Simulation summary

| formula | symmetry | method | remark | result |
|---|---|---|---|---|
| rhombohedral SnZnS₂ (tin zinc sulfide) | R3m, #160 | rev-vdW-DF2 | - | harmonic mean of the directional hole effective masses 0.560 m0; Hill shear modulus 15.47 GPa; E_VRH 39.08 GPa; single-crystal elastic constant C11 83.80 GPa; single-crystal elastic constant C12 29.54 GPa |
| hexagonal RbAgS (rubidium silver sulfide) | P6₃/mmc, #194 | DFT-PBEsol | doubtful: the gap is so narrow that the bands may be inverted | harmonic mean of the directional hole effective masses 0.129 m0 |
| LiNbO3-type MgTiO₃ | - | DFT-PBEsol | - | harmonic mean of the directional hole effective masses 1.851 m0; Hill shear modulus 84.91 GPa; E_VRH 218.8 GPa; single-crystal elastic constant C11 320.5 GPa; single-crystal elastic constant C12 129.7 GPa |
| Ba2Bi2S5 | C2/m | DFT-r2SCAN | - | harmonic mean of the directional hole effective masses 0.366 m0 |
| cubic Ca₄Te₃O | Pm3̄m, #221 | DFT (LDA) | - | harmonic mean of the directional hole effective masses 0.411 m0; Hill shear modulus 31.06 GPa; E_VRH 77.00 GPa; highest zone-center phonon frequency of the computed cell 242.8 1/cm; Poisson's ratio (Voigt–Reuss–Hill average) 0.240; polycrystalline longitudinal elastic wave velocity v_l 4.579 km/s |
| Cd3ZnSTe3 | P3m1 | DFT (LDA) | - | harmonic mean of the directional hole effective masses 0.151 m0 |
| rhombohedral KNa₂BiBr₆ (potassium sodium bismuth bromide) | R3, #146 | WC | - | harmonic mean of the directional hole effective masses 3.230 m0 |
| tetragonal Al₄NP₂As | P4̄m2, #115 | DFT-HSE06 | doubtful | harmonic mean of the directional hole effective masses 0.343 m0 |
| monoclinic GaSbTa₂O₈ | P2, #3 | TASK | - | harmonic mean of the directional hole effective masses 1.142 m0 |
| tetragonal Cs₃RbS₂ (cesium rubidium sulfide) | P4̄m2, #115 | DFT-r2SCAN | - | harmonic mean of the directional hole effective masses 2.246 m0 |
| tetragonal K₂CdTiO₄ (potassium cadmium titanium oxide) | I4̄, #82 | DFT-r2SCAN | doubtful | harmonic mean of the directional hole effective masses 6.502 m0 |
| monoclinic Al₃PAsSb | Cm, #8 | DFT-PBEsol | doubtful | harmonic mean of the directional hole effective masses 0.401 m0 |
| monoclinic Zn₃HgSe₂STe | Pm, #6 | DFT-HSE06 | - | harmonic mean of the directional hole effective masses 0.267 m0; alloy formation enthalpy from the Pm parent compounds Hg₄Se₂STe and Zn₄Se₂STe 18.73 meV/atom |
| Li2YAlSeS3 | Pm | DFT-PBEsol | - | harmonic mean of the directional hole effective masses 0.458 m0; Hill shear modulus 34.32 GPa; E_VRH 84.87 GPa; Poisson's ratio (Voigt–Reuss–Hill average) 0.236; polycrystalline longitudinal elastic wave velocity v_l 5.374 km/s |
| trigonal TiSn₂S₃Se₃ | P3m1, #156 | rVV10 | doubtful: the gap is so narrow that the bands may be inverted | harmonic mean of the directional hole effective masses 0.201 m0 |
| tetragonal CsMg₄As₃ (cesium magnesium arsenide) | P4/mmm, #123 | DFT-PBEsol | - | harmonic mean of the directional hole effective masses 1.046 m0; Hill shear modulus 19.15 GPa; E_VRH 46.88 GPa; single-crystal elastic constant C11 78.29 GPa; single-crystal elastic constant C12 14.00 GPa |